PBE0-D3(BJ)//ωB97X-D3(BJ) run on protolytic elimination of CH3OH from HfH3(CH3O) + H2 to form HfH4 in the gas phase (remark: the same calculation in ωB97M-V missed its lab check on transition metals' reaction enthalpies) finished: reaction enthalpy ΔHr (298 K) = 211.1 kJ/mol
transition-state theory on RPBE with r2SCAN+rVV10's prefactor run on isolated Ag adatom at the B-type step (triangular microfacet) on Ir(111) (remark: the same calculation in r2SCAN+rVV10 missed its lab check on barriers; only a scale, as the barrier is under 3 kT) finished: hop frequency per pathway on the terrace at 100 °C = 8.9e+10 s⁻¹, hop frequency per pathway on the terrace at 250 °C = 1.9e+11 s⁻¹, hop frequency per pathway on the terrace at 400 °C = 3e+11 s⁻¹
rev-vdW-DF2 run on Co/Si-terminated CoSi(100) with one Si atom 4.4 Å below the surface replaced by Ir (remark: this method missed its lab check on pure metals; the clean slab may be magnetic) finished: formation energy of substitutional Ir on the Si site (referenced to the elemental solids) = 2.50 eV
rev-vdW-DF2 run on bare (10-10) facet of GaN, band of the antisymmetric Ga-N stretch of N bonded to three Ga and Hf (mixed with the symmetric Hf-N stretch of N bonded to three Ga and Hf; the highest in wavenumber of 3 such; one mode per cell) at the reacting site after the step Hf(NMe2)4 → Hf(NMe2)3* + NMe2*, simulation cell of 1.0 nm² (remark: the product may have lower forms) finished: wave number (harmonic) = 721 cm-1
RPBE//r2SCAN+rVV10 run on Cl-covered Ge(001)-2×1, neutral Se atom on Ge's site, 1.28 nm² cell (remark: r2SCAN+rVV10 missed its lab check) finished: second-layer (first subsurface layer) segregation energy, referenced to the ninth layer, negative if favourable = -0.41 eV, energy of the atom in the third layer between the dimer rows relative to the ninth layer = -0.17 eV, segregation energy from layer 9 to layer 4 (between dimer rows), negative if favorable = -0.23 eV, E_seg, 9th → 4th layer, under a dimer row (negative if favorable) = 0.01 eV, segregation energy from layer 9 to layer 6, negative if favorable = -0.03 eV, surface segregation energy from atomic layer 9 to atomic layer 1 (top layer = 1), with the site's Cl displaced to the gas as ½ Cl2, negative if favourable = -0.18 eV
rev-vdW-DF2 run on (0001)-oriented β-Si3N4 with 6.0 NH2 and 6.0 NH surface species per nm², band of the bend of NH bonded to two Si (one mode per cell) at the reacting site before the step N-HfCl3* + N2H4 → N-HfCl2(NHNH2)* + HCl (earlier: HfCl4 binds at N-H and loses Cl as HCl), simulation cell of 1.5 nm² (remark: such values missed their lab check in r2SCAN+rVV10) finished: wave number (harmonic) = 1186 cm-1
ωB97X-D3(BJ) run on the transition state of the gas-phase protolysis MoO2(acac)2 + N2H4 → MoO2(NH2NH)(acac) + Hacac, singlet path; Hacac: acetylacetone (enol), acac: acetylacetonate finished: unsigned imaginary frequency νi = 50 cm-1, Hirshfeld partial charge summed over the first reactant's atoms = -0.02 e
DFT-HSE06 run on interstitial O near the interface of Al2O3 on Al0.25Ga0.75N(0001), 0.9 Å into the amorphous Al2O3 from interface 1, the Ga face, (0001), of Al0.25Ga0.75N against Al2O3, bonded to 3 Al at charge +1, bonded to 3 Al at charge -2 (remark: one site in one model; a metastable level; the defect moves or rebonds away from this site; this method missed its lab check; includes rebonding) finished: mass-weighted distortion ΔQ (0/-1) = 7.1 amu^½ Å
PBEsol on HSE06 geometries run on HfZrO4 [Pc, #7], H_i-Y_Zr pair, ferroelectric orthorhombic phase with alternating (001) planes of Hf and Zr, q = +1, S = 1/2, near-C1 symmetry (remark: a lower, rearranged state exists) finished: combined contribution of all hydrogen atoms to the net spin magnetisation = 0.00 electrons, combined contribution of all hafnium atoms to the net spin magnetisation = -0.02 electrons, combined contribution of all oxygen atoms to the net spin magnetisation = 1.03 electrons, combined contribution of all yttrium atoms to the net spin magnetisation = 0.00 electrons, combined contribution of all zirconium atoms to the net spin magnetisation = -0.01 electrons
PBEsol on HSE06 geometries run on zinc-blende SiGe [F-43m, #216], O_i-P_Ge pair, an ordered alloy, charge 0, spin 1/2, about Cs symmetry, nucleus: O with 1 P at 1.59 Å and 1 Si at 1.64 Å, part of the defect, 1.59 Å from the atom with the most spin (remark: this charge is never the stable one; probably depends on the cell's size; sensitive to the k-mesh) finished: ¹⁷O Fermi contact term = -22.5 MHz, A_dip(¹⁷O) (A∥ = A_iso + 2A_dip) = -0.17 MHz, ¹⁷O CQ = -7.48 MHz, Voronoi atomic spin population ρ = 0.019 electrons
DFT-HSE06 run on baddeleyite-type HfO2, F_O-Ca_Hf pair, charge 0, spin 1/2, on the O site with 3 Hf at a mean 2.08 Å, about C1 symmetry, nucleus: Hf with 7 O at 2.04 to 2.24 Å, 3.19 Å from the atom with the most spin (remark: this charge is never the stable one) finished: Voronoi atomic spin population ρ = -0.003 electrons, d-orbital spin population in the atom's PAW sphere = -0.003 electrons
PW6B95-D3(BJ)//ωB97X-D3(BJ) run on the product complex of the gas-phase ligand exchange SiH2F2 + AlH3 → SiH3F + AlH2F, singlet (remark: not checked against measurements) finished: enthalpy at 298 K with respect to the infinitely separated reactants = -91.4 kJ/mol
harmonic transition-state theory on r2SCAN+rVV10//rev-vdW-DF2 run on reaction Ru(C6H6)(chd)* → Ru(chd)* + C6H6* on Al-terminated RuAl(100) precovered with 14.9 Al per nm², 1.61 nm² cell, chd: 1,3-cyclohexadiene (remark: the same calculation in rev-vdW-DF2 missed its lab check on clean surfaces' barriers; the barrier may be too high, as the path starts above the reactants' lowest state; the layer is metastable; DFT didn't follow the whole path; may be too fast, as any rise to the separated fragments isn't counted) finished: log10 of the rate constant of the forward reaction in s⁻¹ at 200 °C = -5.1, log10 of the rate constant of the forward reaction in s⁻¹ at 300 °C = -2.2, log10 of the rate constant of the forward reaction in s⁻¹ at 400 °C = -0.2, reactive sticking coefficient at 300 °C (log10) = -12.6
DFT-r2SCAN run on Ti-doped monoclinic Hf0.5Zr0.5O2 (P21/c) with 12.5% of cation sites substituted, polar-phase (111) in-plane lattice, ε∥ = +2%, this phase in its lowest-energy epitaxial orientation, single quasirandom Hf14Zr14Ti4O64 supercell (remark: not checked against measurements) finished: shortest pseudocubic lattice parameter = 4.932 Å, bpc (apc ≤ bpc ≤ cpc) = 5.124 Å, largest of the three pseudocubic cell lengths = 5.291 Å
rev-vdW-DF2 on r2SCAN+rVV10 geometries run on amorphous TeO2, reaction Te-O + HF → Te-F + H-O of one molecule with one Te-O bond, at one 2.22 Å bond picked for a low transition state, with the attacked Te bonded to 4 O, and the leaving O to 2 Te at an angle of 132° to the bond (remark: the same calculation in r2SCAN+rVV10 missed its lab check on reaction energies; a learned potential made the glass; other bonds change too; the molecule splits at another bond first) finished: overall reaction energy from the free gas molecule and guest-free glass to the product (negative if downhill) = -0.32 eV
ωB97M-V/SMD//B3LYP-D4 run on the aqueous cleavage of the Si-O bond of Si(OH)2-O in the ring Si(OH)2O(SiH2O) (a cluster model of strained SiO2) by H2F3⁻, 3 further explicit waters, etchant at 1 mol/L, associative path (remark: this method missed its lab check) finished: E_elec(RC) rel. to isolated reactants = -58.4 kJ/mol, electronic energy of the first transition state (Si-F bond formation) relative to the separated reactants = -44.6 kJ/mol, electronic energy of the adduct intermediate relative to the separated reactants = -99.5 kJ/mol, electronic energy of the second transition state (Si–O bond breaking with hydrogen transfer) with respect to the isolated reactants = -103.9 kJ/mol, electronic energy of the exit-channel complex relative to the separated-reactant asymptote = -180.2 kJ/mol
HSE06 on r2SCAN geometries run on a-InZnO (In:Zn = 1:1), In atom (bonded to 5 O; 2.83 Å from the defect) at an O vacancy (charge +2; the missing O was bonded to 2 In and 2 Zn; nearest metals Zn at 2.4 Å, In at 2.5 Å, Zn at 2.7 Å, In at 2.8 Å and Zn at 2.9 Å) (remark: such values missed their lab check, which had only other elements; a learned potential made the glass) finished: indium-115 quadrupolar coupling C_Q = -101 MHz
r2SCAN with half a core hole run on a-InZnO (In:Zn = 1:5), O atom (neighbours Zn at 1.88 Å (which has 3 O), Zn at 2.03 Å (4 O), Zn at 2.03 Å (5 O), In at 2.15 Å (6 O)), pristine, quenched model 6, 1 eV broadening, energies calibrated against the measured ZnO peak (remark: such values missed their lab check; a learned potential made the glass) finished: O K-edge absorption threshold (taken at a cross-section of 0.25 Mb) = 531.60 eV, O K-edge XAS intensity-weighted average energy (IWAE, 528–548 eV) = 539.04 eV, position of the 1st of 3 absorption peaks at the O K edge = 534.1 eV, energy of the 2nd of 3 maxima in the oxygen K-edge X-ray absorption spectrum = 537.9 eV, E_peak (O K-edge absorption, peak 3 of 3) = 542.9 eV
rev-vdW-DF2//r2SCAN+rVV10 run on unpassivated ZrN(100) surface, etch step *Zr + *NH2 + HF(g) → *Zr-F + NH3(g) (HF turning NH2 into NH3; once the site has reacted with 2 HF), cell area 1.36 nm² (remark: not checked against measurements; a better way to the gas may need less) finished: overall barrier height with desorption, max(Ej − Ei) for state j after state i = 1.62 eV
rev-vdW-DF2 run on OH-terminated α-cristobalite SiO2(101) with 4.9 single Si-OH groups per nm², band of the antisymmetric Sn-O stretch of OH bonded to Sn (one mode per cell) at the reacting site before the step Sn-O-H* + HfCl4 → Sn-O-HfCl3* + HCl (earlier: SnCl4 binds at O-H and loses Cl as HCl, then H2O replaces the grafted group's Cl with OH, releasing HCl (three times)), simulation cell of 1.6 nm² (remark: not checked against measurements) finished: out-of-plane IR intensity per cell = 3.3 km/mol
rev-vdW-DF2 on r2SCAN+rVV10 geometries run on glassy Zn2SiO4, reaction Si-O + NH3 → Si-NH2 + H-O of one molecule with one Si-O bond, minimum over the sampled bonds of this type (remark: barely checked against measurements; a learned potential made the glass; probably about 0.2 eV too low, to judge by coupled cluster on molecules; the search is unsure in glasses with a metal; includes a lasting rearrangement of the glass) finished: transition state energy ETS (referenced to the free gas and pristine glass) = 0.46 eV
r2SCAN+rVV10 run on short-circuited NbN(111)/Pca2_1-Hf0.5Zr0.5O2(001)/NbN(111) heterostructure with each electrode terminated by its Nb plane, 8 cation planes thick, ordered alloy, rock-salt NbN strained to fit the film, abrupt single-domain model, polarization counted from cubic fluorite, polarized from bottom to top, with one O moved from the film's outermost layer into the electrode at the bottom interface, one per 79 Å², neutral cell (remark: not checked against measurements; an electrode reconstructed; the defect may be spread over several sites) finished: relaxed distance from the displaced O to its nearest N neighbor = 2.80 Å
r2SCAN+rVV10 run on antipolar orthorhombic Pbca ZrO2, -1% biaxial strain relative to the polar phase's (101) plane, lowest-energy orientation for this phase (remark: not checked against measurements) finished: shortest pseudocubic lattice parameter = 5.010 Å, bpc (apc ≤ bpc ≤ cpc) = 5.074 Å, largest of the three pseudocubic cell lengths = 5.254 Å
RPBE ΔSCF on r2SCAN+rVV10 geometries run on Mo(110), with half a layer of O in threefold hollows (2×1), C atom (bonded to 3 H and N; one of 6 alike) of intact adsorbed ZrCp(NMe2)3, coverage 0.89 per nm² (remark: not checked against measurements; at best metastable, as a reacted form is lower) finished: C 1s BE shift (adsorbate-free surface WF added, ref. C bonded to 3 H and N in ZrCp(NMe2)3 gas) = -0.61 eV